r2SCAN-D4/SMD//B3LYP-D4 predicts that Si-N bond breaking by HF<sub>2</sub>⁻(aq) in SiCN modeled as a Si(NH<sub>2</sub>)<sub>3</sub>-N(CH<sub>3</sub>)<sub>2</sub> cluster (3 further explicit waters, etchant at 1 mol/L, associative path) (remark: this method missed its lab check; ωB97M-V's Si-N barriers are far below those from measured etch rates) has a Gibbs free energy barrier at 25 °C (largest rise from the reactants or any preceding minimum) of 20.2 kJ mol⁻¹ and a log10 k (Eyring, per bond, k in s⁻¹, 25 °C, 1 M etchant) of 9.3.
PBE0-D3(BJ)/SMD//B3LYP-D4 predicts that the aqueous cleavage of the Mo-O bond of MoO2(OH)-OMoO2OH (a cluster model of MoO3) by acetic acid (3 further explicit waters, etchant at 1 mol/L, a path on which the metal first binds the new group) (remark: this method missed its lab check; rough, as its top isn't a saddle; B3LYP-D4 and ωB97M-V disagree, so the saddle may be misplaced; the metal has fewer neighbors than in many solids, so may react far more easily than its film; the metal may hold too few waters; ωB97M-V's barriers on metals are below measured ones; forms with a further bridge, which can be much lower, were left out) has a Gibbs free energy barrier at 25 °C (largest rise from the reactants or any preceding minimum) of 37.2 kJ mol⁻¹ and a log10 k (Eyring, per bond, k in s⁻¹, 25 °C, 1 M etchant) of 6.3.
ωB97M-V/SMD//B3LYP-D4 predicts that Si-N bond breaking by 2 HF (aqueous, Si3N4 cluster model Si(OH)<sub>3</sub>-NH<sub>2</sub>) (3 further explicit waters, etchant at 1 mol/L, its parts already together, associative path) (remark: this method missed its lab check; ωB97M-V's Si-N barriers are far below those from measured etch rates) has a Gibbs free energy barrier at 25 °C (largest rise from the reactants or any preceding minimum) of 16.2 kJ mol⁻¹ and a log10 of the reaction rate per bond in 1/s from the Eyring equation at 25 °C with the preassociated etchant complex at 1 M of 9.9.
r2SCAN-D4/SMD//B3LYP-D4 gives the aqueous cleavage of the Si-Si bond of Si(SiH3)2(OH)-SiH3 (a cluster model of silicon) by water (4 further explicit waters, in pure water, associative path) (remark: this method missed its lab check) a Gibbs free energy barrier at 25 °C (largest rise from the reactants or any preceding minimum) of 94.8 kJ mol⁻¹ and a log10 k (Eyring, per bond, k in s⁻¹, 25 °C, pure water) of -3.8.
r2SCAN-D4/SMD//B3LYP-D4 gives Si(CH<sub>3</sub>)<sub>3</sub>–OSiH<sub>3</sub> + H<sub>2</sub>F<sub>3</sub>⁻(aq) (Si–O cleavage, low-k SiCOH cluster model) (3 further explicit waters, etchant at 1 mol/L, an alternative to the lowest path found, associative path) (remark: this method missed its lab check) a Gibbs free energy barrier at 25 °C (largest rise from the reactants or any preceding minimum) of 81.1 kJ mol⁻¹.
r2SCAN-D4/SMD//B3LYP-D4 predicts that the aqueous cleavage of the Si-O bond of Si(OSiH3)2(CH3)-OSiH3 (a cluster model of a low-k organosilicate) by NH2O⁻ (3 further explicit waters, etchant at 1 mol/L, associative path) (remark: this method missed its lab check) has a Gibbs free energy barrier at 25 °C (largest rise from the reactants or any preceding minimum) of 47.8 kJ mol⁻¹ and a log10 k (Eyring, per bond, k in s⁻¹, 25 °C, 1 M etchant) of 4.4.
PBE0-D3(BJ)/SMD//B3LYP-D4 predicts that the aqueous reaction of OH⁻ with the borosilicate glass model cluster SiF<sub>3</sub>-OB(OH)<sub>3</sub>⁻ to break the Si-O bond (3 further explicit waters, etchant at 1 mol/L, an alternative to the lowest path found, associative path) (remark: this method missed its lab check; continuum solvation is poor at so high a charge) has a Gibbs free energy barrier at 25 °C (largest rise from the reactants or any preceding minimum) of 59.4 kJ mol⁻¹.
ωB97M-V/C-PCM//B3LYP-D4 gives In–As bond cleavage in InCl<sub>2</sub>(H<sub>2</sub>O)-AsH<sub>2</sub> (a cluster model of InAs) by HBr in aqueous solution (3 further explicit waters, etchant at 1 mol/L, its parts already together, a path on which the metal first binds the new group) (remark: this method missed its lab check; the metal has fewer neighbors than in many solids, so may react far more easily than its film; the metal may hold too few waters; ωB97M-V's barriers on metals are below measured ones) a Gibbs free energy barrier at 25 °C (largest rise from the reactants or any preceding minimum) of 56.0 kJ mol⁻¹ and a log10 of the reaction rate per bond in 1/s from the Eyring equation at 25 °C with the preassociated etchant complex at 1 M of 3.0.
ωB97M-V/SMD//B3LYP-D4 predicts that the aqueous cleavage of the Ge-Ge bond of GeH2(GeH3)-GeH3 (a cluster model of germanium) by water (helped by H3PO4) (3 further explicit waters, etchant at 1 mol/L, direct path with no adduct) (remark: this method missed its lab check; ωB97M-V's barriers for Ge and SiGe are far above those from measured etch rates) has a Gibbs free energy barrier at 25 °C (largest rise from the reactants or any preceding minimum) of 178.0 kJ mol⁻¹, a log10 k (Eyring, per bond, k in s⁻¹, 25 °C, 1 M etchant) of -18.4 and a decimal logarithm of the second-order Eyring rate coefficient per bond in dm³ mol⁻¹ s⁻¹ at 25 °C and infinite dilution of -18.4.
LC-ωPBE-D3(BJ)/SMD//B3LYP-D4 gives the aqueous cleavage of the Si-O bond of SiF3-OSiH3 (a cluster model of SiO2) by H2PO4⁻ (3 further explicit waters, etchant at 1 mol/L, associative path) (remark: this method missed its lab check) a Gibbs free energy barrier at 25 °C (largest rise from the reactants or any preceding minimum) of 30.7 kJ mol⁻¹ and a log10 k (Eyring, per bond, k in s⁻¹, 25 °C, 1 M etchant) of 7.4.
ωB97M-V/C-PCM//B3LYP-D4 gives the aqueous cleavage of the Si-N bond of Si(OPO(OH)2)(OH)2-NHSiH3 (a cluster model of nitride in phosphoric acid) by OH⁻ (3 further explicit waters, etchant at 1 mol/L, associative path) (remark: this method missed its lab check; ωB97M-V's Si-N barriers are far below those from measured etch rates) a Gibbs free energy barrier at 25 °C (largest rise from the reactants or any preceding minimum) of 72.9 kJ mol⁻¹ and a log10 k (Eyring, per bond, k in s⁻¹, 25 °C, 1 M etchant) of 0.0.
r2SCAN-D4/SMD//B3LYP-D4 predicts that the aqueous cleavage of the Si-O bond of Si(CH2Cl)(OH)2-OSiH3 (a cluster model of a low-k film or a silane's monolayer) by H3PO4 (3 further explicit waters, etchant at 1 mol/L, associative path) (remark: this method missed its lab check) has a Gibbs free energy barrier at 25 °C (largest rise from the reactants or any preceding minimum) of 66.9 kJ mol⁻¹ and a log10 k (Eyring, per bond, k in s⁻¹, 25 °C, 1 M etchant) of 1.1.